Simulation summary

When the reaction O-H* + MoO2Cl2 → O-MoO2Cl* + HCl at a full inhibitor layer of butanethiol (bound by BuSH + OH* → C4H9S* + H2O; 3.8 per nm²) on hydroxylated m-HfO₂(-111) (2.3 terminal OH/nm², 2.3 bridging OH/nm²) (surface cell area 1.31 nm², p = 10 Pa) is calculated with transition-state theory on ωB97M-V//r2SCAN+rVV10 (remark: not checked against measurements; from a constrained structure, not a true saddle; the inhibitors move aside, over an unknown barrier; the products lie above the transition state; with estimated vibrations), the base-10 logarithm of the unimolecular rate constant from the adsorbed state in s⁻¹ at 400 °C is 1.6.